First-principles data

Crystal  System  Functional  Remark  Result
Ag(111)/rhombohedral GeTe(11-20) stack  -  r²SCAN+rVV10  -  shortest nearest-neighbour distance across the interface 2.58 Å; interface dipole 0.03 eV
TiN/ZnTe(110) Schottky contact  -  r2SCAN  -  interface energy per unit area 1.66 J/m²
ScZn<sub>12</sub>/6H-SiC(000-1) Schottky contact  -  r2SCAN  -  interface energy per unit area 1.78 J/m²
a-Ti<sub>0.8</sub>Ca<sub>0.2</sub>O<sub>1.8</sub> deposited on GaN  -  dielectric-dependent PBE0  a learned potential made the glass  computed E<sub>g</sub> (insulator) 4.923 eV
Cmc21 Ca3Ti2O7(100) on P31c Si3N4(10-10)  -  r²SCAN+rVV10 with HSE06 band edges  -  valence band offset (film relative to the substrate) -1.53 eV; conduction band offset (film relative to the substrate) -3.64 eV
K/diamond(111) Schottky contact  -  r²SCAN with HSE06 band edges  this method failed its lab check  φ<sub>Bn</sub> 3.28 eV; φ<sub>Bp</sub> 2.02 eV
TaO<sub>2</sub>(100)/ZnSnSb<sub>2</sub>(110) stack  -  r²SCAN+rVV10  this method failed a lab check: work of separation  work of separation 0.75 J/m²
P-6m2 NbN(10-10) on Pbcn MgTe2O5(010)  -  r²SCAN+rVV10  -  shortest nearest-neighbour distance across the interface 2.09 Å; interface dipole 0.33 eV
ML InSe supported on AuIn<sub>2</sub>(111)  -  r²SCAN+rVV10  -  unrelaxed work of separation W<sub>sep</sub> 0.357 J/m²; interface distance d 2.863 Å; work function Φ of the contact 4.212 eV; vacuum-level shift ΔE<sub>vac</sub> upon sheet adsorption 0.096 eV
crystalline TaTi/a-Al<sub>2</sub>O<sub>3</sub>, interfacial oxygen 7 nm⁻²  -  r2SCAN  a learned potential made the glass  vacuum work function of the separated metal slab 4.194 eV; unrelaxed work of separation 1.954 J/m²
NbAu<sub>2</sub>(10-10)/Ag<sub>2</sub>GeS<sub>3</sub>(100) stack  -  r²SCAN+rVV10  -  shortest nearest-neighbour distance across the interface 2.33 Å; interface dipole -1.07 eV
Au(100)/AuSn<sub>4</sub>(010) stack  -  r²SCAN+rVV10  -  work of separation 1.62 J/m²; shortest nearest-neighbour distance across the interface 2.88 Å; ΔΦ (film relative to the substrate) 0.82 eV
Zr2Si on Si(111), with segregated Cl  -  r2SCAN  -  interface energy per unit area 0.58 J/m²
Be replacing Al or Ga at the interface of Al<sub>0.25</sub>Ga<sub>0.75</sub>N grown on GaN(0001)  impurity sheet density 2.85×10¹⁴ cm⁻²  HSE06  -  segregation energy from bulk GaN 0.00 eV; segregation energy from bulk Al<sub>0.25</sub>Ga<sub>0.75</sub>N -0.03 eV; dopant energy in bulk Al<sub>0.25</sub>Ga<sub>0.75</sub>N relative to bulk GaN 0.04 eV
WSeS/MoSSe vdW heterojunction  -  r²SCAN+rVV10 with HSE06 band edges  this method failed a lab check: barrier for holes  valence band offset (bottom layer relative to the top layer) 0.296 eV
Cmcm TaB(010) on P4mm PbTiO3(100)  -  r²SCAN+rVV10  this method failed a lab check: work of separation  work of separation 3.33 J/m²
CdO(100)/polar orthorhombic ZrO<sub>2</sub>(100)  -  r²SCAN+rVV10 with HSE06 band edges  -  valence band offset (film relative to the substrate) 0.92 eV; conduction band offset (film relative to the substrate) -3.70 eV
MoNi<sub>4</sub>/Ge(100) Schottky contact  -  r2SCAN  -  interface energy per unit area 0.51 J/m²
NbB<sub>2</sub>(10-11) on top of Al<sub>5</sub>C<sub>3</sub>N(0001)  -  r²SCAN+rVV10 with HSE06 band edges  this method failed a lab check: a barrier's change between two metals on one substrate  φ<sub>Bn</sub> 0.42 eV; φ<sub>Bp</sub> 1.88 eV
Bi(01-12) on top of CsAuCl<sub>3</sub>(001)  -  r²SCAN+rVV10 with HSE06 band edges  this method failed a lab check: a barrier's change between two metals on one substrate  φ<sub>Bn</sub> 0.13 eV; φ<sub>Bp</sub> 0.71 eV
AgAlTe<sub>2</sub>(101)/Sr<sub>3</sub>GaN<sub>3</sub>(10-11) stack  -  r²SCAN+rVV10  -  work of separation 1.20 J/m²; shortest nearest-neighbour distance across the interface 1.76 Å; interface dipole 2.60 eV
B in place of Si at the interface of CoSi2(001) on Si(001), sevenfold  1.69×10¹⁴ per cm²  HSE06  another sort of site lies lower; an idealized interface; the same calculation in r2SCAN failed its lab check  change in n-type Schottky barrier height (doped − undoped) 0.29 eV
CuS<sub>2</sub>(100)/Sn(110) stack  -  r²SCAN+rVV10  -  work of separation 0.77 J/m²; shortest nearest-neighbour distance across the interface 2.65 Å; ΔΦ (film relative to the substrate) 0.74 eV
SrTl(110)/Cu<sub>3</sub>TaSe<sub>4</sub>(110) stack  -  r²SCAN+rVV10  this method failed a lab check: work of separation  work of separation 1.05 J/m²